Calculated properties

SiH3N(CH3)2/ScSi(010) (Sc/Si-terminated, axis convention c < a < b)
functional: rev-vdW-DF2
remark: some starts fell apart, so it may be short-lived
closest N(ads)–Sc(surf) contact: 2.43 Å
d_min(Si_ads-Si_surf): 2.33 Å
closest Si(ads)–Sc(surf) contact: 3.05 Å
closest H(ads)–Sc(surf) contact: 2.08 Å
C–N bond distance in the adsorbate: 1.48 Å
N–Si bond distance in the adsorbate: 1.86 Å